First-principles data

PBEsol predicts that neutral interstitial fluorine (F_i) in GeSi2N4 (Imma) (simulation box of 28 atoms) has a maximum host-atom displacement of 0.107 Å.
PBEsol predicts that a neutral Cd interstitial in MgCd3O4 (P-43m) (32-atom cell) has a maximum host-atom displacement of 2.333 Å.
PBE predicts that neutral interstitial hydrogen (H_i) in ordered Sn0.75Ge0.25O2 (Cmmm) (simulation box of 24 atoms) has a maximum host-atom displacement of 0.289 Å.
PBE gives neutral interstitial lithium (Li_i) in ordered Ge0.2Si0.8 (Cm) (simulation box of 30 atoms) a maximum host-atom displacement of 0.099 Å.
PBEsol gives neutral interstitial oxygen (O_i) in ordered In0.5Al0.5N (R-3m) (biaxial ε∥ = -0.5%, (0001) plane in the ordered lattice's basis, cell size 28 atoms) a maximum host-atom displacement of 0.708 Å.
LDA gives a neutral sulfur self-interstitial (S_i) in ordered Mg0.5Cd0.5S (P3m1) (simulation box of 36 atoms) a maximum host-atom displacement of 1.059 Å.
PBEsol gives a neutral lithium self-interstitial (Li_i) in LiRh (P-6m2) (simulation box of 36 atoms) a maximum host-atom displacement of 0.438 Å.
PBE+D3(BJ) gives neutral interstitial copper (Cu_i) in rhombohedral Sb2Se3 (R-3m) (simulation box of 35 atoms) a maximum host-atom displacement of 0.209 Å.
PBEsol gives neutral interstitial hydrogen (H_i) in Ge2SiN4 (Cc) (simulation box of 28 atoms) a maximum host-atom displacement of 0.119 Å.
PBE predicts that neutral interstitial copper (Cu_i) in NaLaOSe (R3m) (simulation box of 28 atoms) has a maximum host-atom displacement of 0.411 Å.
PBEsol predicts that a neutral arsenic self-interstitial (As_i) in In2Ga2PAs3 (R3m) (simulation box of 32 atoms) has a maximum host-atom displacement of 1.412 Å.
PBE gives neutral interstitial oxygen (O_i) in PdNi3Si4 (P2_1/m) (simulation box of 32 atoms) a maximum host-atom displacement of 0.589 Å.
PBE+D3(BJ) gives a neutral O interstitial in BiSb3Te6 (Cm) (30-atom cell) a maximum host-atom displacement of 0.528 Å.
PBE gives neutral interstitial oxygen (O_i) in omega-WB2 (simulation box of 48 atoms) a maximum host-atom displacement of 0.340 Å.
PBE predicts that a neutral Al vacancy (site 1 of 2) in AlH3 (Pnnm) (48-atom cell) has a maximum host-atom displacement of 3.328 Å.
PBEsol gives a neutral missing oxygen atom (v_O) in low cristobalite (SiO2) (simulation box of 24 atoms) (remark: doubtful) a maximum host-atom displacement of 0.892 Å.